DFT results

AlTa$_{2}$C [P6$_{3}$/mmc, hexagonal], Mn$_\text{i}$ center by PBEsol on r2SCAN geometries -> local magnetic moment on Mn 1.47 Bohr magnetons